SiC [P63mc], Sn on Si's site at the Si core of the basal 90° Shockley partial, 4H polytype, Burgers vector 1/3⟨1-100⟩, line along ⟨11-20⟩, glide plane (0001), core structure: glide set, with the double-period reconstruction, one defect per 12.3 Å of line
functional: dielectric-dependent r2SCAN hybrid on r2SCAN geometries
remark: the same calculation in r2SCAN missed its lab check in Si
binding energy to the dislocation (positive if they attract, charge 0): 0.97 eV

Rh (rhodium) [Fm-3m, #225], Rh vacancy at the 60° 1/2⟨110⟩ dislocation, Burgers vector 1/2⟨110⟩, line along ⟨110⟩, glide plane (111), one defect per 8.0 Å of line
functional: RPBE on PBEsol geometries
remark: the same calculation in r2SCAN missed its lab check in other metals
binding energy to the dislocation (positive if they attract): 0.73 eV

GaN [P63mc], interstitial Mg at the threading screw (c-type) dislocation, Burgers vector [0001], line along [0001], lowest core structure found, one defect per 10.4 Å of line
functional: dielectric-dependent r2SCAN hybrid on r2SCAN geometries
remark: the same calculation in r2SCAN missed its lab check in Si; the core shifts or is rebuilt, so it depends on the defects' spacing
binding energy to the dislocation (positive if they attract, Fermi level at mid-gap, charge 0 at the core and +2 in the bulk): 2.56 eV

Cu (copper) [Fm-3m, #225], sulfur replacing copper at the pure edge (1/2)⟨110⟩ dislocation, Burgers vector 1/2⟨110⟩, line along ⟨112⟩, glide plane (111), one defect per 8.7 Å of line
functional: RPBE on PBEsol geometries
remark: the same calculation in r2SCAN missed its lab check
binding energy to the dislocation (positive if they attract): 0.21 eV